DFT results

- gas-phase dissociation AlMe2(NEt2)⁺ → AlMe2⁺ + NEt2: ωB97M-V//ωB97X-D3(BJ) (remark: not checked against measurements) energy of dissociation at 0 K 2.67 eV
- monoclinic HfO2 (P21/c), P on Hf's site, net spin 1 μB at charge 0 and 0 μB at charge -1: HISS + one-dimensional multiphonon theory with HSE06 coupling (remark: one charge is never the lowest (negative U); the host also self-traps holes; other routes probably dominate; such values missed their lab check badly, and real capture can be far faster) hole trapping cross-section at room temperature, direct multiphonon mechanism, trap charge -1 before capture 6.7e-21 cm²
- gas-phase dissociation Ta(NEt)F3⁻ → Ta(NEt)F2 + F⁻: ωB97M-V//ωB97X-D3(BJ) (remark: not checked against measurements) energy of dissociation at 0 K 3.78 eV
- Ge-H scission by OH⁻ (aq., Ge(GeH3)2(SiH3)-H cluster for SiGe), adduct-free direct pathway, 1 M etchant, 3 added explicit waters: ωB97M-V/SMD//B3LYP-D4 (remark: this method missed its lab check) E_elec(RC) rel. to isolated reactants -24.1 kJ/mol, ΔEel(INT, bond cleaved, new group on the central atom) vs. separated reactants 59.4 kJ/mol, ΔE(TS2, H transfer) relative to separated reactants 70.9 kJ/mol, relative electronic energy of the product complex (separated reactants set to zero) -8.3 kJ/mol
- MoO2I⁻ formation by electron attachment to gas-phase MoO2I2 with loss of a neutral iodine atom: r2SCAN-D4//ωB97X-D3(BJ) (remark: not checked against measurements) thermodynamic threshold energy at 0 K 0.51 eV
- aqueous-phase scission of the silicon–oxygen bond in Si(OH)3-OSiH3 (a molecular model for SiO2) by the F⁻ ion, no further explicit waters, etchant at 1 mol/L, associative path: ωB97M-V/C-PCM//B3LYP-D4 (remark: this method missed its lab check; the change with temperature is unreliable; with so few waters the separated reactants lie too high, so the etchant seems too reactive) lg(k/s⁻¹) per bond from Eyring theory at 80 °C and c(etchant) = 1 mol/L 6.9
- Mn segregated at the Σ9 (221)[1-10] symmetric tilt grain boundary in fcc Ir, solute concentration at the boundary of 1 atom/0.89 nm²: RPBE (remark: the same calculation in r2SCAN missed its lab check) min E_seg vs. substitutional solute in bulk Ir (E_seg < 0: segregation favored) -0.10 eV
- α-cristobalite SiO2(101) with 4.9 single silanols per nm², C atom (in C8H26N4Zr; bonded to 3 H and N; one of 8 alike) of reacted Zr(NMe2)4 (turned into C8H26N4Zr (with H2 from the slab, on O)), coverage 0.61 per nm²: r2SCAN ΔSCF on r2SCAN+rVV10 geometries (remark: not checked against measurements; other products may be lower) ΔEb(C 1s) vs. gas-phase Zr[N(CH3)2]4 (C bonded to 3 H and N) 0.39 eV, initial-state contribution to the C 1s core-level shift relative to C bonded to 3 H and N in gas-phase Zr(NMe2)4 0.95 eV, final-state (screening) part of the C 1s shift (relative to C bonded to 3 H and N in gaseous Zr(NMe2)4) -0.56 eV
- zinc-blende GaP (F-43m), Mo on Ga's site, charge -1, no free-carrier scattering: PBEsol (partly with r2SCAN force constants) + T-matrix and Boltzmann transport (remark: the same calculation in r2SCAN missed its lab check on dopants that give free carriers; the defect's scattering is probably a little low; from a small supercell, whose images affect the defect strongly) 300 K lattice thermal conductivity at a defect density of 1E17 cm-3 96.9 W m⁻¹ K⁻¹, lattice thermal conductivity (LTC) with 1 × 10^18 defects/cm^3 at room temperature 96.3 W m⁻¹ K⁻¹, phononic thermal conductivity at room temperature with 1 × 10¹⁹ defects per cubic centimetre 91.1 W m⁻¹ K⁻¹, lattice thermal conductivity at room temperature for a defect concentration of 1 × 10²⁰ cm⁻³ 65.9 W m⁻¹ K⁻¹, phononic thermal conductivity at room temperature with 1 × 10²¹ defects per cubic centimetre 32.1 W m⁻¹ K⁻¹
- SiHClI⁺ + H dissociation pathway of isolated SiH2ClI⁺: ωB97M-V//ωB97X-D3(BJ) (remark: not checked against measurements) energy of dissociation at 0 K 1.64 eV
- B4 ZnO, V(O) defect, charge +1, spin 1/2, about C3v symmetry, nucleus: Zn with 3 O at 1.92 Å, 3.41 Å from the atom with the most spin: r2SCAN on HSE06 geometries (remark: this charge is never the stable one) ⁶⁷Zn quadrupolar coupling constant CQ 49.3 MHz, Voronoi spin population of the atom 0.121 electrons
- Au self-diffusion along the Σ11 (113)[1-10] symmetric tilt grain boundary in fcc Au: DFT (r2SCAN) (remark: this method missed its lab check; may depend on the cell's width) gold self-interstitial migration barrier, [1-10] direction 0.28 eV, gold self-interstitial migration barrier, [33-2] direction 0.28 eV